DFT results

[r²SCAN] amorphous GaZnO_x (Ga/Zn = 2/1), O atom (bonded to 2 Ga and 1 Zn at 1.80 to 2.12 Å), pristine, quenched model 3 (remark: such values missed their lab check; a learned potential made the glass): quadrupole coupling C_Q of ¹⁷O = 3.38 MHz, field-gradient asymmetry η = 0.71
[HSE06 on r2SCAN geometries] amorphous In-Zn oxide (In:Zn = 1:5), O atom (bonded to 4 Zn; 3.84 Å from the defect) at an O vacancy holding one H (charge +1; as H on metal; the missing O was bonded to 2 In and 2 Zn; nearest metals Zn at 2.0 Å, In at 2.2 Å, Zn at 2.3 Å, In at 2.4 Å and In at 2.8 Å) (remark: such values missed their lab check; a learned potential made the glass): quadrupole coupling C_Q of ¹⁷O = 2.23 MHz
[r2SCAN+rVV10 on r2SCAN geometries] extra Co atom in low-density amorphous SiO2, charge -1, Fermi level at the gap centre, ⟨lowest-energy site⟩ averaged over the simulation cells (remark: not checked against measurements; the glass is a bond-switching model): solution energy (against bulk Co) = 5.32 eV, solution energy (against a free Co atom) = 0.43 eV
[r2SCAN+rVV10//rev-vdW-DF2] WOF4* → WOF3* + F* on O-precovered, Si-terminated tetragonal WSi2(112) (12.1 O/nm²), in-plane cell area 1.24 nm² (remark: the same calculation in rev-vdW-DF2 missed its lab check on clean surfaces' barriers; the barrier may be too high, as the path starts above the reactants' lowest state; the surface itself rearranges; the layer rearranges into a higher form than its reference, and a lower one may exist; may include a further rebuilding of the surface; DFT didn't follow the whole path; an earlier saddle may be higher): energy of the transition state relative to the gas-phase reactant = -0.71 eV
[harmonic transition-state theory on rev-vdW-DF2] the reaction CH3OH* → CH2OH* + H* on Ru(0001) precovered with 9.8 CO per nm², 1.02 nm² cell (remark: this method missed its lab check on clean surfaces' barriers; any barrier to entering the layer is left out): log10 of the reaction probability per collision from the gas (300 °C, if the layer doesn't block it) = -4.8
[rev-vdW-DF2] the reaction Zr(CH3O)(MeCp)* → Zr(MeCp)* + CH3O* on Si-terminated ZrSi2(021) (axes c < a < b) (remark: this method missed its lab check): activation barrier from the adsorbed reactant = 0.69 eV
[r²SCAN] amorphous InZnO_x (In/Zn = 1/2), O atom (bonded to 2 In and 2 Zn at 1.97 to 2.23 Å), pristine, quenched model 6 (remark: such values missed their lab check; a learned potential made the glass): quadrupole coupling C_Q of ¹⁷O = 2.00 MHz, field-gradient asymmetry η = 0.79
[r2SCAN+rVV10] free-standing Hf0.5Zr0.5O2 slab (parent phase: antipolar orthorhombic Pbca, orientation: (001), cation layers: 6), indexed on a 10.0 × 5.2 × 5.1 Å cell, Hf and Zr in alternate planes, bare, doped with 1 Ge for Hf per 53 Å² cell, dopants in the outermost cation layer (remark: not checked against measurements): mean effective coordination number of Ge = 3.9, mean bond length of Ge = 1.761 Å, mean Bader charge of Ge = 2.43 e, mean change in the bond vectors far from the dopants = 0.01 Å
[transition-state theory on rev-vdW-DF2//r2SCAN+rVV10] (101)-oriented alpha-cristobalite SiO2 with a silanol number of 4.9 OH/nm2 (all single silanols), reaction O-BH2* + NH3 → O-BH(NH2)* + H2 (co-reactant's ligand exchange; following O-H* + BH3 → O-BH2* + H2; the grafted B is bonded to one O of the surface), in-plane supercell area of 1.63 nm² (remark: r2SCAN+rVV10 missed its lab check on barriers): log10 of the rate of crossing the barrier in s⁻¹ (from the gas at 1 Torr, per free site, 300 °C) = 2.9, log10 of the rate of crossing the barrier in s⁻¹ (from the gas at 1 Torr, per free site, 400 °C) = 2.5, log10 of the rate constant of crossing the barrier in s⁻¹ (from the adsorbed state, 100 °C) = 0.9, log10 of the rate constant of crossing the barrier in s⁻¹ (from the adsorbed state, 200 °C) = 3.3, log10 of the rate constant of crossing the barrier in s⁻¹ (from the adsorbed state, 300 °C) = 4.8, log10 of the rate constant of crossing the barrier in s⁻¹ (from the adsorbed state, 400 °C) = 5.9
[HSE06] CdTe, indium dopant on a cadmium site (InCd), lowest-energy structure taken separately for each charge (remark: not checked against measurements): change in formation energy at a hydrostatic volume change of -1.5% (charge +1, Fermi level at the valence band top) = 25 meV, change in formation energy at a hydrostatic volume change of +1.5% (charge +1, Fermi level at the valence band top) = -24 meV, change in formation energy at -2% biaxial strain in the (001) plane (charge +1, Fermi level at the valence band top) = 79 meV, change in formation energy at +2% biaxial strain in the (001) plane (charge +1, Fermi level at the valence band top) = 70 meV, change in formation energy at -1% strain under uniaxial stress along [110] (charge +1, Fermi level at the valence band top) = 45 meV, change in formation energy at +1% strain under uniaxial stress along [110] (charge +1, Fermi level at the valence band top) = 18 meV
[r2SCAN ΔSCF on r2SCAN+rVV10 geometries] bare Si0.5Ge0.5(100), with buckled dimers (p(2×2)), Hf atom (bonded to 4 N, and to 2 Ge of the surface) of intact adsorbed Hf(NMe2)4, coverage 0.82 per nm² (remark: not checked against measurements; one random arrangement of the alloy; a bond of the surface opens; less sure, as electrons probably drifted into a level that the hole pulls down; less sure for a transition metal in a compound): core-level Hf 4f7/2 binding-energy shift (relative to Hf bonded to 4 N in gaseous Hf(NMe2)4) = 0.65 eV, final-state (screening) part of the Hf 4f7/2 shift (relative to Hf bonded to 4 N in gaseous Hf(NMe2)4) = -2.08 eV
[r2SCAN-D4//ωB97X-D3(BJ)] gaseous VCl3(NHtBu)⁺, singlet, cation of: (tert-butylamido)trichlorovanadium (remark: the ion is at best metastable): electronic energy of the triplet relative to the singlet = 0.97 eV
[rev-vdW-DF2] adlayer of Me-amd on Al/Cu-terminated θ-CuAl2(101), 1.88 nm² cell, Me-amd: N,N'-dimethylacetamidinate (remark: not checked against measurements; the surface itself rearranges; may be far too high, as forms that rebuild the surface were set aside): mean formation energy per adsorbate (4.8 per nm², against CH4(g), NH3(g) and H2(g)) = 4.20 eV
[TASK on r2SCAN+rVV10 geometries] O-doped 2H-WSe2 (P63/mmc) with 2.08% of Se sites substituted (6.7×10²⁰ cm⁻³), layered bulk, neutral dopants in a periodic supercell, undoped r2SCAN+rVV10 lattice parameters, without SOC (remark: not checked against measurements): shift of the valence band edge on doping (aligned at the host's cores) = 0.043 eV, spectral weight kept by the valence band edge = 97 %, share of the valence band edge on O = 1.3 %
[PW6B95-D3(BJ)//ωB97X-D3(BJ)] O + Ta(CH3O)5 → OH + Ta(CH3O)4(HCHO) (abstraction, gas phase) (remark: the same calculation in ωB97M-V missed its lab check on transition metals' reaction enthalpies): reaction enthalpy at 298 K = -41.6 kJ/mol
[RPBE ΔSCF on r2SCAN+rVV10 geometries] pristine tantalum (110) substrate, surface Ta atom (bonded to 10 Ta, and to Ge of the adsorbate; level with the adsorbate-free surface's top heavy atom) beside reacted GeH4 (split into GeH (on Ta) and 3 × H (on Ta)), adsorbate coverage of 0.81 per nm² (remark: its lab check passed, but had no case like this; other products may be lower): core-level Ta 4f7/2 binding energy (from the Fermi level, calibrated to one measured line) = 21.75 eV, core-level Ta 4f7/2 binding-energy shift (relative to the substrate's own line) = 0.19 eV